Calculated properties

| formula | symmetry | case | method | remark | result | lab value |
|---|---|---|---|---|---|---|
| PuReB2 | Pnma | - | DFT (r2SCAN) | - | formation energy -0.44 eV atom⁻¹ | - |
| ZnBe3Se4 | I-42m | - | DFT (r2SCAN) | - | formation energy -0.90 eV atom⁻¹ | - |
| ordered Hg0.5Cd0.5Te | P-4m2 | - | DFT-PBEsol | - | calculated band-gap energy 0.00 eV | - |
| Mg2ScSbO6 | R3 | neutral V_Sc | r2SCAN+rVV10 | - | net moment change per monovacancy (ΔM_vac) 1 μ_B | - |
| Y3Si6N11 | P4bm | - | a learned potential, harmonic, on a structure that the potential relaxed and DFT didn't | - | frequency of the softest zone-centre optic mode with a machine-learning interatomic potential (negative when imaginary) 91 1/cm; maximum phonon frequency at Γ from a machine-learned interatomic potential (no NAC) 1212 1/cm; lowest vibrational wavenumber among modes that double the unit cell (machine-learned force field, negative when imaginary) 74 1/cm; imaginary soft-mode frequency from an ML potential (most negative value, 0 if none) 0 1/cm; highest phonon frequency from a machine-learned interatomic potential 1243 1/cm; average vibrational frequency calculated with a machine-learned force field 532 1/cm | - |
| Ti2ReOs | Fm-3m | (100) surface | r2SCAN+rVV10 | - | γ_surf 3.69 J/m² | - |
| Nb3WSe8 | Cm | - | r2SCAN+rVV10 | - | E_exf 23.6 meV Å⁻² | - |
| CdInSbTe | Pmm2 | - | DFT (r2SCAN) | - | bulk modulus B0 40 GPa | - |
| barium polonide | Fm-3m | - | DFT (r2SCAN) | - | calculated band-gap energy 1.83 eV | - |
| CdPt2Se3 | P-3m1 | - | DFT (r2SCAN) | - | bulk modulus B0 68 GPa | - |
| MnFe2Sn3 | Cmmm | - | DFT (r2SCAN) | - | volume 18.8 Å^3/atom | - |
| SrAgSn3 | I4mm | - | r2SCAN+rVV10 | - | theoretical density 6.63 g/cc; energy above the lowest-energy combination of other phases 30 meV/atom; E_coh 3.46 eV atom⁻¹; electronic density of states at the Fermi level N(EF) 0.26 per eV per atom | - |
| rock salt magnesium selenide | Fm-3m | - | evGW0 | - | calculated band-gap energy 3.64 eV | MgSe (zinc blende, F-43m): band gap = 4.05 eV (300 K) |
| Cu6ZnSi | P-6m2 | - | r2SCAN with the RPA's correction | - | RPA-corrected average energy of a set of vacancies 0.81 eV | - |
| dichromium boride | I4/mcm | dilute Sb dopant | DFT (r2SCAN) | - | dilute heat of solution of Sb 3.05 eV; dissolution energy of antimony at saturation 3.35 eV; misfit volume of Sb 9.4 Å^3 | - |
| Y2CS | R-3m | - | hybrid DFT (HSE06) | - | calculated Eg (direct) 0.75 eV; theoretical density 4.87 g/cc; energy above the lowest-energy combination of other phases -45 meV/atom | - |
| Li3MgAl2 | I41/amd | - | r2SCAN+rVV10 | - | area-weighted mean surface energy from the Wulff construction 0.95 J/m²; flatness of the Wulff polyhedron 1.01; degree of elongation of the equilibrium particle shape 1; sphericity of the equilibrium crystal shape 0.97; ΔEf (5 nm particle) -0.021 eV atom⁻¹ | - |
| Cs2HfF6 | P-3m1 | - | the study of doping limits (r2SCAN, against HSE06's band edges) | - | n-type pinning energy below the CBM 0.96 eV; p-type Fermi-level pinning energy above the valence-band maximum 1.09 eV | - |
| double perovskite Ba2MnWO6 | Fm-3m | - | hybrid DFT (HSE06) | - | calculated Eg (direct) 3.33 eV; theoretical density 7.34 g/cc; energy above the lowest-energy combination of other phases -45 meV/atom | - |
| ScCu2Zn | P63/mmc | - | DFT (r2SCAN) | - | elastic shear modulus 41 GPa; Young's modulus 109 GPa | - |
| Zr2CoCuGe2 | P3m1 | (01-13) slab, ISPIN = 1 | r2SCAN+rVV10 | - | γ_surf 2.21 J/m² | - |
| Na3SrTa4O12 | Amm2 | - | DFT (r2SCAN) | - | theoretical density 7.31 g/cc; energy above the lowest-energy combination of other phases -3 meV/atom; E_coh 6.52 eV atom⁻¹; electronic density of states at the Fermi level N(EF) 0.16 per eV per atom | - |
| Ca3Co4Ge4 | I-43m | - | DFT (r2SCAN) | - | bulk modulus B0 82 GPa | - |
| Heusler Co2MnSi | Fm-3m | (100) slab | DFT (r2SCAN) | - | γ_surf 2.63 J/m² | - |
| Ta3Ga2N | P4132 | (210) slab | r2SCAN+rVV10 | - | E_vac − EF 4.18 eV | - |
| MnVTe3 | R-3 | (0001) slab | r2SCAN+rVV10 | - | γ_surf 0.47 J/m² | - |
| La24ThTi11O60 | Pm | - | hybrid DFT (HSE06) | - | calculated band-gap energy 5.06 eV | - |
| Ca7Ni12WO32 | P1 | - | r2SCAN+U | the magnetic order is undecided | highest magnetic moment on any atom 0.97 μ_B; μ0M 0.08 T; energy gain of the FM state over the most stable alternative spin configuration 0.0 meV per magnetic atom | - |
| FePd2Pt2 | I4/mmm | - | DFT (r2SCAN) | the magnetic order is undecided | highest magnetic moment on any atom 3.36 μ_B; μ0M 0.00 T; magnitude of the spin polarisation of the Fermi-level density of states 0.00 %; energy gain of the FM state over the most stable alternative spin configuration -1 meV per magnetic atom | - |
| carbon tetrafluoride | C2/c | - | r2SCAN+rVV10 | - | bulk modulus B0 10 GPa | - |
| TlNiS | P21/c | - | r2SCAN+rVV10 | - | theoretical density 7.95 g/cc; energy above the lowest-energy combination of other phases 52 meV/atom; E_coh 3.80 eV atom⁻¹; electronic density of states at the Fermi level N(EF) 0.05 per eV per atom | - |
| MgPtAl2 | Cmcm | neutral V_Al | DFT (r2SCAN) | - | net moment change per monovacancy (ΔM_vac) 0.00 μ_B | - |